DFT results

Task: estimate the r²SCAN+rVV10//rev-vdW-DF2 result for solid Ni(hfac)2(MeCN)2 (molecular crystal, space group Cmce, 2 formula units per primitive cell) (remark: the same calculation in rev-vdW-DF2 missed its lab check on differences between like compounds).
Answer: electronic energy change on sublimation (no vibrational terms) 194.7 kJ/mol and enthalpy of sublimation at 298 K, estimated as the static sublimation energy minus 2RT 189.8 kJ/mol